hafnium zirconium titanium nitride (Hf₃Zr₂TiN₆) [P2/m, monoclinic] / PBEsol / formation energy: -1.95 eV per atom